- zirconium titanium cobalt germanide (Zr3TiCo4Ge4) (space group Pm), +2.4% uniaxial strain along [100], other dimensions held: r²SCAN electronic DOS in a window of about ±0.4 eV centered on the Fermi energy 0.682 states/eV per atom, E_strained − E_unstrained 6.512 meV/atom, longitudinal stress in uniaxial tension (+) or compression (−) 5.874 GPa
- hafnium tantalum titanium oxide (HfTaTi2O8) (space group C2/m), +3% biaxial strain in the (001) plane: r²SCAN electronic DOS in a window of about ±0.4 eV centered on the Fermi energy 0.230 states/eV per atom, spin polarisation in the vicinity of the Fermi level 87.84 %, maximum site-projected spin moment 0.437 Bohr magnetons, E_strained − E_unstrained 20.61 meV/atom, average in-plane normal stress (+ tensile, − compressive) 9.749 GPa
- 4Hb-TaSe2 (space group P63/mmc), +2.4% biaxial strain in the (10-10) plane: r²SCAN electronic DOS in a window of about ±0.4 eV centered on the Fermi energy 0.542 states/eV per atom
- tin telluride (SnTe2) (space group Fd-3m): WC electronic DOS in a window of about ±0.4 eV centered on the Fermi energy 0.675 states/eV per atom
- Zr-Ni-Pt-Sn compound Zr4Ni5Pt3Sn4 (space group P-43m): HSE06 electronic DOS in a window of about ±0.4 eV centered on the Fermi energy 0.353 states/eV per atom
- magnesium silver zinc selenide (MgAgZn2Se4) (space group Ama2): mBEEF electronic DOS in a window of about ±0.4 eV centered on the Fermi energy 0.395 states/eV per atom
- Hf-Ta-W compound HfTa2W8 (space group C2/m), +1.5% uniaxial strain along [001], other dimensions held: r²SCAN electronic DOS in a window of about ±0.4 eV centered on the Fermi energy 0.509 states/eV per atom, E_strained − E_unstrained 4.687 meV/atom, longitudinal stress in uniaxial tension (+) or compression (−) 5.994 GPa
- Zr4RuGa (space group P4/mcc): GGA-PBEsol electronic DOS in a window of about ±0.4 eV centered on the Fermi energy 1.177 states/eV per atom